Compound; Space group; Case; Method; Remark; Result; expt.
Ra₂Ge; Fm3̄m, #225; (111) surface; DFT-r2SCAN; -; γ_surf 0.31 J m-2; -
Ba2Sc2O5; Ima2; -; DFT-HSE06; -; atomic volume 16.2 Å³/atom; -
LaAg3S3; R-3; -; DFT-HSE06; -; formation energy per atom -0.96 eV per atom; -
HgIn6Te4; P-1; -; r2SCAN+rVV10; -; formation energy per atom -0.23 eV per atom; -
HgCd₃Se₄; P4̄3m, #215; -; r2SCAN+rVV10; -; atomic volume 28.6 Å³/atom; -
Ag₂CdSiTe₄; I4̄, #82; temperature: 600, bands: hse06, carriers: holes, doping: 19; AMSET without the carriers' screening of phonons (r2SCAN's bands fitted to HSE06's, with spin-orbit coupling); -; "AMSET thermopower at 600 K for 10¹⁹ cm⁻³ hole doping 389 uV/K; p-type PF_max (AMSET, 600 K) 16.8 μW/(cm K²); doping-optimised p-type AMSET power factor along the most favourable axis at 600 K 16.8 μW/(cm K²); thermoelectric power factor (PF) anisotropy ratio, best/worst axis, with hole doping optimized for the best axis (AMSET, T = 600 K) 1.0; ZT_max (p-type, T = 600 K, κph assumed) 0.67"; -
RhIr2Te6; C2/m; -; DFT-r2SCAN; -; "intermediate principal plasma energy normalized to the largest 0.80; solar absorption efficiency of a flat surface 51 %; daylight transmittance at a film thickness of 10 nm 19 %; plasmonic quality factor −ε1/ε2 at 633 nm 0.00; R at 633 nm 49 %; polarised reflectance contrast ΔR at 633 nm 4 points"; -
hexagonal chromium disilicide; -; -; DFT-HSE06; -; formation energy per atom -0.06 eV per atom; formation enthalpy = -100.5 kJ/mol (hexagonal, 298 K)
TiGeO4; Cmmm; -; r2SCAN with independent particles and HSE06's gap, at long wavelengths; -; "zero-frequency birefringence at the independent-particle level 0.158; index of refraction n(λ → ∞) at the independent-particle level 2.20"; -
Ta₂VC₃; C2/m, #12; (131) surface; DFT-r2SCAN; -; γ_surf 1.57 J m-2; -
NaY2RuO6; P21/c; -; time-dependent r2SCAN; -; main EELS peak energy (TDDFT) 36.0 eV; -
Gd₂Mn₂Si₂C; C2/m, #12; double counting: fixed, bands: pbesol, kelvin: 600; PBEsol+DMFT at 600 K with a fixed double counting; -; "resistivity change with the assumed scattering rate scaled by 0.1 15 %; DMFT-calculated S²/ρ in the PM phase at 600 K 0.6 μW/(cm K²); κel (DMFT, PM phase, T = 600 K) 6.4 W m⁻¹ K⁻¹"; -
Nd2MgNiO6; R-3; -; r2SCAN+U; -; formation energy per atom -2.78 eV per atom; -
MgCd₂ZnS₄; I4̄, #82; -; r2SCAN+rVV10; -; "modulus of rigidity 21 GPa; Young's modulus (Y) 57 GPa"; -
Cr₅Se₆S₂; C2/m, #12; -; DFT-r2SCAN; -; "modulus of rigidity 34 GPa; Young's modulus (Y) 86 GPa"; -
HoRu₃C; Pm3̄m, #221; -; r2SCAN, from the optical spectrum; -; free-carrier plasma frequency ωp 4.71 eV; -
isokite (CaMg(PO₄)F); -; -; DFT-r2SCAN; -; net magnetic moment μ 0.00 Bohr magnetons per atom; -
B2 CoGa; Pm3̄m, #221; (110) surface; DFT-r2SCAN; -; γ_surf 1.60 J m-2; -
KScSe₂; R3̄m, #166; -; DFT-r2SCAN; -; calculated smallest direct gap 2.35 eV; -
TiMoB2; Amm2; -; fully quasi-harmonic phonons in HSE06 (with r2SCAN's k-mesh correction); -; αV/3 (300 K, full QHA, HSE06) 4.9 10⁻⁶/K; -
RbGe3As3; Pnma; -; DFT-HSE06; -; calculated smallest direct gap 1.52 eV; -
Hg₃BeS₄; I4̄2m, #121; -; Boltzmann equation in r2SCAN; -; "relative coherence contribution to the lattice thermal conductivity at 300 K (BTE, r2SCAN) 31.76 %; ratio of largest to smallest principal lattice thermal conductivity at 300 K from the phonon Boltzmann equation at the r²SCAN level 1.27; smallest principal value of the lattice thermal conductivity tensor at 300 K from the Boltzmann transport equation with r²SCAN 0.51 W m⁻¹ K⁻¹; average frequency-normalised phonon linewidth at 300 K (Boltzmann transport, r2SCAN) 7.73 %; direction-averaged lattice contribution to the thermal conductivity at 300 K from Boltzmann transport theory at the r2SCAN level 0.60 W m⁻¹ K⁻¹; average lattice thermal conductivity at 300 K for a grain size of 20 nm (r2SCAN) 0.438 W m⁻¹ K⁻¹"; -
MgHg2ZnTe4; I-4; -; r2SCAN+rVV10; -; atomic volume 32.6 Å³/atom; -
MgZnO₂; P3m1, #156; -; DFT-r2SCAN; -; "LTC in the direction of easiest heat flow at 300 K from the phonon Boltzmann equation at the r2SCAN level 51.38 W m⁻¹ K⁻¹; r2SCAN isotope effect P = (κ_pure − κ_nat)/κ_nat on the lattice thermal conductivity at 300 K 8.94 %"; -
half-Heusler FeTiTe; -; -; DFT-PBEsol; -; bulk elastic modulus 162 GPa; -
orthorhombic perovskite SrNbO₃; -; (100) surface; DFT-r2SCAN; -; γ_surf 1.46 J m-2; -
ZnMnSi₂O₆; C2/c, #15; -; DFT-r2SCAN; -; "modulus of rigidity 54 GPa; Young's modulus (Y) 137 GPa"; -
La₄Rh₂Br₃; P3̄m1, #164; (0001) surface; r2SCAN+D4; -; γ_surf 0.08 J m-2; -
Ca₆HfO₈; Fm3̄m, #225; -; DFT-r2SCAN; -; "a-axis lattice thermal conductivity at 300 K (r2SCAN, phonon BTE) 7.53 W m⁻¹ K⁻¹; component of the lattice thermal conductivity tensor along b at 300 K (DFT-r2SCAN, BTE) 7.53 W m⁻¹ K⁻¹; c-axis phonon thermal conductivity κph at T = 300 K (Boltzmann transport equation, r²SCAN meta-GGA) 7.53 W m⁻¹ K⁻¹; phonon MFP at 50% of cumulative κL at 300 K from the Boltzmann transport equation with r2SCAN 52.8 nm; lattice contribution to the thermal conductivity at 300 K (directional average, single isotope per element, r2SCAN + BTE) 7.59 W m⁻¹ K⁻¹; r2SCAN BTE 4ph share of heat-carrying phonon scattering at T = 300 K 4.2 %"; -
NaNdBr₄; P1̄, #2; gap: G0W0; the Bethe-Salpeter equation (on r2SCAN's bands, from G0W0's gap); 4f levels left out; calculated first bright exciton energy (based on the G0W0 gap) 5.31 eV; -
GdTiTaO6; P312; -; HSE06, of the electrons alone, at long wavelengths; -; "optical index n 2.074; double refraction 0.215"; -
Tl₂CeAg₂S₄; C2/m, #12; -; HSE06, with r2SCAN's spin-orbit correction; -; calculated energy gap of the photodiode's absorbing layer 1.49 eV; -